Simulation summary

H absorbed interstitially beneath the Si-terminated (021) surface of C49 TiSi2, axes a < c < b, the most weakly bound atom of an adsorbed layer of 9.8 H atoms/nm² (8 per cell), with the others left on the surface, most stable site up to 2.37 Å deep
functional: rev-vdW-DF2
remark: this method missed its lab check on pure metals; the real surface would probably be partly covered by its own adatoms; metastable, as a structure with another adatom moved lies lower
energy referenced to hydrogen adsorbed on the surface: 1.02 eV